Simulation summary

TiV3Ru4 (space group Pmmm) by r2SCAN + spin-orbit coupling → m_L(Ti) with spins along the c direction -0.001 μB
LaCeCu2O2S2 (space group P4mm) by r2SCAN → enthalpy of formation -2.24 eV/atom
La₂YMgFe (space group P4/mmm) by r2SCAN + spin-orbit coupling → magnetic anisotropy constant K 0.062 MJ/m³, anisotropy energy E_ani 0.057 meV per magnetic atom
YBiO₃ (space group Pnma), substitutional Pb on the Bi site, in the growth limit that most favours this defect by r2SCAN with HSE06 band edges → defect formation energy of the +1 charge state for E_F at the valence band edge -0.01 eV
Tm6UO12 (space group R-3), U on Tm's site by r2SCAN with HSE06 band edges (remark: further charges may be stable; 4f levels left out) → (+2/+1) level relative to the valence band maximum 2.37 eV, (+2/+1) level's depth below the conduction band minimum 1.35 eV
Li3Ni2OsO6 (space group C2/m) by r2SCAN+U → abs(C_Q) for Os 79.2 MHz, highest pure quadrupole resonance frequency of osmium 44.5 MHz
NbP(001) (I4₁md)/Mo₃Ga(100) (Pm-3n) by r2SCAN+rVV10 (remark: the work of separation and contact potential missed their lab checks) → separation work 3.40 J/m^2, Φ(NbP) − Φ(Mo₃Ga) 0.36 eV
CeHTe (space group P6₃/mmc) by r2SCAN → net spin magnetisation including spin-orbit coupling 0.99 μB per formula unit